First-principles data

bare 4H-SiC(11-20), recoil ejection of C from the surface, C bonded to 4 Si atoms of the slab and 1.56 Å lower than the highest atom, initial velocity along the outward normal, 1.07 nm² supercell, T = 0 K by DFT-r2SCAN -> mean length of its C-Si bonds to the surface (before the kick) 1.88 Å